First-principles data

- cubic copper (#225), atomic iodine adsorbed on the (111) surface, unreconstructed stepped (332) surface, 11.7 Å wide terraces, close-packed B steps with triangular microfacets, I adsorbed in hcp hollows at the step every 7.6 Å, each bound to 1 edge Cu and 2 terrace Cu: DFT-PBEsol height above the unrelaxed step edge 2.13 Å, offset from the unrelaxed step edge towards the lower terrace -1.26 Å, shortest I-Cu distance 2.57 Å